DFT results

According to DFT-PBE, Hf3MoN2 [Amm2] has a maximum distance from Hf to its first-shell neighbors of 2.252 Å. At the DFT-PBEsol level, TiHf [Pmm2] (+2% uniaxial strain along [100]) shows a maximum distance from Hf to its first-shell neighbors of 3.207 Å and an average lateral strain of -0.415 %. According to DFT-PBEsol, HfV3Si8 [Amm2] has a maximum distance from Hf to its first-shell neighbors of 2.832 Å. At the DFT-r2SCAN level, Hf3TaTi2N6 [C2/m] (-3% isotropic strain within the (001) plane) shows a maximum distance from Hf to its first-shell neighbors of 2.226 Å and a strain along the (001) plane normal of 2.268 %. At the DFT (LDA) level, HfSiC2 [Cm] (-3% isotropic strain within the (001) plane) shows a maximum distance from Hf to its first-shell neighbors of 2.376 Å and a strain along the (001) plane normal of 1.848 %. According to DFT-PBE, HfTa2C3 [C2/m] (uniaxially strained by +1.5% along [010]) has a maximum distance from Hf to its first-shell neighbors of 2.304 Å and an average lateral strain of -0.339 %. At the PBE+D3(BJ) level, HfZrSe4 [C2/m] (+1.5% isotropic strain within the (100) plane) shows a maximum distance from Hf to its first-shell neighbors of 2.682 Å and a strain along the (100) plane normal of -0.600 %. At the DFT-PBE level, HfMoO5 [Pm] (+1.5% isotropic strain within the (001) plane) shows a maximum distance from Hf to its first-shell neighbors of 2.385 Å and a strain along the (001) plane normal of -0.648 %. According to DFT-PBEsol, TiHf2NbO8 [Pmmm] (-2.4% biaxial strain in the (100) plane) has a maximum distance from Hf to its first-shell neighbors of 2.071 Å and a strain along the (100) plane normal of 1.921 %. According to DFT-PBEsol, HfTiO4 [Pmn21] (uniaxially strained by +1.5% along [010]) has a maximum distance from Hf to its first-shell neighbors of 2.071 Å and an average lateral strain of -0.645 %. At the DFT-PBE level, Hf2TiVN4 [P2/m] (-0.8% biaxial strain in the (001) plane) shows a maximum distance from Hf to its first-shell neighbors of 2.221 Å and a strain along the (001) plane normal of 0.556 %. At the DFT-PBEsol level, m-HfO2 (-1.5% isotropic strain within the (001) plane) shows a maximum distance from Hf to its first-shell neighbors of 2.245 Å and a strain along the (001) plane normal of 1.488 %.